Simulation summary

* HfS2 in P63/mmc: HSE06 hybrid DFT calculated minimum direct band gap 1.83 eV
* Sn2AuRb3O3 in P-3m1: HSE06 hybrid DFT calculated minimum direct band gap 1.87 eV
* LiCuVF7 in P-1: r2SCAN+U calculated minimum direct band gap 1.16 eV
* C5H2N3Cl in Pmm2: r2SCAN+D4 calculated minimum direct band gap 3.20 eV
* GeTe in Pnma: HSE06 hybrid DFT calculated minimum direct band gap 0.82 eV
* In2Ba3O6 in I4/mmm: HSE06 hybrid DFT calculated minimum direct band gap 2.89 eV, theoretical density 6.44 g/cm^3, energy above the lowest-energy combination of other phases -7 meV atom⁻¹
* B3AsS6 in R3: HSE06 hybrid DFT calculated minimum direct band gap 3.31 eV
* TiIn2Cu2S4 in P42/mcm: HSE06 hybrid DFT calculated minimum direct band gap 1.81 eV